Computed values

crystal & space group & functional & calculated band gap [eV] \\
\hline
triclinic K3Ag2AuAs2 & No. 1 & HSE06 & 1.70 \\
orthorhombic Cr2Se2ClI & No. 25 & TM & 0.42 \\